DFT results

Ac2BiIrO8 (space group P-1) by DFT-r2SCAN => mean phonon frequency (Bi) 148 cm-1, mean phonon frequency (Ac) 101 cm-1, mean phonon frequency (Ir) 199 cm-1, mean phonon frequency (O) 402 cm-1